DFT results

Compound	System	Theory	d_N-H [Å]	N–Cu bond length to the surface [Å]	Height h above the top non-H atom of the adsorbate-free slab [Å]
bare (100)-oriented copper surface	N atom (bonded to 2 H, and to 2 Cu of the surface) of intact adsorbed NH2, adsorbate coverage of 0.99 per nm²	r2SCAN+rVV10	1.01	1.94	1.6